Compound & Symmetry & System & Functional & Remark & Result \\
\hline
Pd2CuSn4 intermetallic & R-3m, #166 & - & rMS-RPBEl & - & density of states within about 0.2 eV of the Fermi level 0.361 states/eV per atom \\
Cd2PtAg intermetallic & P4/mmm, #123 & on the lattice of Mg2PtAg & LAK & - & density of states within about 0.2 eV of the Fermi level 0.289 states/eV per atom; mean Fermi velocity 10.80 10⁵ m/s \\
ZrNiZnAl & P-3m1 & on the lattice of ZrNiAuAl & BEEF-vdW & - & density of states within about 0.2 eV of the Fermi level 0.608 states/eV per atom \\
Cd2LaZn3 intermetallic & P6/mmm, #191 & - & M06-SX & - & density of states within about 0.2 eV of the Fermi level 0.263 states/eV per atom \\
Mo2MnVPt4 intermetallic & Cmmm, #65 & - & r2SCAN & doubtful & density of states within about 0.2 eV of the Fermi level 0.632 states/eV per atom; spin polarisation near the Fermi level -5.02 %; largest spin moment on one atom 3.687 μB \\
NiGe & P213 & on the lattice of NiSi & MS1 & - & density of states within about 0.2 eV of the Fermi level 0.328 states/eV per atom \\
iridium silicide (Ir2Si) & I4/mmm, #139 & on the lattice of Pt2Si & MS-B86bl & - & density of states within about 0.2 eV of the Fermi level 0.833 states/eV per atom; mean Fermi velocity 6.533 10⁵ m/s \\
MoCuAl4 intermetallic & I4/mmm, #139 & on the lattice of TiCuAl4 & r2SCAN & - & density of states within about 0.2 eV of the Fermi level 0.149 states/eV per atom; Drude plasma energy (mean over directions) 4.232 eV; Drude plasma energy (in the basal plane) 3.985 eV; Drude plasma energy (along c) 4.687 eV; resistivity times mean free path, ρλ (mean over directions) 25.34 10⁻¹⁶ Ω m²; resistivity times mean free path, ρλ (in the basal plane) 30.97 10⁻¹⁶ Ω m² \\
ScCuAg2 intermetallic & P4mm, #99 & - & vdW-DF2 & - & density of states within about 0.2 eV of the Fermi level 0.537 states/eV per atom; mean Fermi velocity 4.561 10⁵ m/s \\
WRh2Al intermetallic & I4/mmm, #139 & - & LDA & - & density of states within about 0.2 eV of the Fermi level 0.889 states/eV per atom; mean Fermi velocity 2.904 10⁵ m/s \\
tantalum zirconium tungsten silicide (TaZrWSi6) & Fmm2, #42 & - & HSE06 & - & density of states within about 0.2 eV of the Fermi level 0.172 states/eV per atom \\
CaLaAgCu intermetallic & F-43m, #216 & - & r2SCAN+SOC & - & density of states within about 0.2 eV of the Fermi level 0.723 states/eV per atom; mean Fermi velocity 4.440 10⁵ m/s \\
TaTiW3 intermetallic & I4mm, #107 & - & r2SCAN & - & density of states within about 0.2 eV of the Fermi level 0.881 states/eV per atom; Drude plasma energy (mean over directions) 6.421 eV; Drude plasma energy (in the basal plane) 6.944 eV; resistivity times mean free path, ρλ (mean over directions) 6.981 10⁻¹⁶ Ω m²; resistivity times mean free path, ρλ (in the basal plane) 5.962 10⁻¹⁶ Ω m²; resistivity times mean free path, ρλ (along c) 10.61 10⁻¹⁶ Ω m² \\
lanthanum zinc phosphide (LaZn2P2) & I4/mmm, #139 & - & LDA & - & density of states within about 0.2 eV of the Fermi level 0.275 states/eV per atom \\
VAgBaLiSe4 & I-4, #82 & - & PBEsol+SOC & - & density of states within about 0.2 eV of the Fermi level 0.447 states/eV per atom; largest spin moment on one atom 1.076 μB; largest orbital moment on one atom, in size 0.018 μB \\
MnSe2 & P63/mmc & - & r2SCAN+rVV10 & not the ground state; doubtful & density of states within about 0.2 eV of the Fermi level 0.319 states/eV per atom \\